Simulation summary

formula & symmetry & system & experiment & method & remark & result \\
\hline
L21 Au$_2$InSc & - & (110)-oriented surface, thickness t = 7.1 Å & - & r²SCAN & - & surface energy per unit area 1.0 J m⁻² \\
Na2ReIBr5 & - & sheet & - & GGA-PBE & - & largest local magnetic moment (spin contribution) 2.332 μ_B \\
Co2NiSi6 & I4/mmm & (100) surface, 7.5 Å film & - & GGA-PBE & - & work function φ 5.1 eV \\
half-Heusler HfNiSi & - & (110)-oriented surface, thickness t = 8.1 Å & - & GGA-PBEsol & doubtful: the gap is so narrow that the bands may be crossed or inverted & calculated smallest valence-to-conduction band gap at the same k-point 0.327 eV \\
titanium monoselenide & Pnma & (100)-oriented surface, thickness t = 9.6 Å & - & GGA-PBEsol & doubtful: the cells may differ in a second way, such as a distortion that only some of them made, so their differences needn't come from the stated change & work function φ 4.7 eV \\
corundum-type titanium sesquioxide & - & (0001)-oriented surface, thickness t = 7.0 Å & Ti2O3 (R-3c): work function = 3.9 eV (single crystal, (10-12) face, UHV cleaved) & AM05 & - & work function φ 2.6 eV \\
Al$_4$NP$_3$ & P$\bar{4}$3m & - & - & GGA-PBEsol & - & m$_e$* 0.22 m₀ \\
lanthanum nickel carbide & - & (010)-oriented film, ca. 9 Å thick, in the ordered crystal's own setting, outermost C sites occupied by Si & - & GGA-PBE & - & mean NN distance 1.978 Å; thickness d from the bottommost to the topmost atom 9.283 Å; shortest interatomic distance between a substituted site and the remainder of the film 1.856 Å \\
O3-type sodium chromium disulfide & R$\bar{3}$m & (11$\bar{2}$0)-oriented surface, thickness t = 5.3 Å & - & r²SCAN & - & CBM depth below vacuum 3.9 eV \\
rutile hafnium dioxide & - & (001)-oriented surface, thickness t = 9.6 Å & - & RPBE & doubtful: it includes the strain energy of another functional's geometry & surface energy per unit area 1.5 J m⁻² \\
Al$_3$B$_3$N$_3$P$_2$Sb & P$\bar{6}$2m & - & - & HSE & - & calculated VBM–CBM gap 0.0 eV \\
zirconium tin sulfide (Zr$_3$SnS$_8$) & P$\bar{3}$m1 & - & - & r²SCAN+rVV10 & - & density of states N(E) averaged over approximately E$_F$ ± 0.4 eV 0.062 states/eV per atom \\
Ge$_3$Si$_4$Sn & P3m1 & As$_\text{Ge}$ defect (site 1 of 3), site fraction 1/12 & - & SCAN & - & density of states N(E) averaged over approximately E$_F$ ± 0.4 eV 0.160 states/eV per atom \\
Zr2Sn2S3Se5 & P1 & neutral Zr vacancy (next to 2 S and 4 Se), 24-atom cell, from the pure elements & - & r²SCAN & doubtful: it includes the strain energy of another functional's geometry & E$_{form}$ 7.3 eV \\
titanium niobium silicide (Ti$_3$NbSi$_8$) & Amm2 & As$_\text{Si}$ defect (next to 2 Nb, 4 Si and 2 Ti), 12.5% As doping & - & r²SCAN & - & density of states N(E) averaged over approximately E$_F$ ± 0.4 eV 0.399 states/eV per atom \\
Ba$_4$Ge$_2$S$_3$Se$_4$Te & Pm & - & - & r²SCAN & - & mean nearest-neighbour distance of Te 2.580 Å; mean nearest-neighbour distance of S 2.221 Å \\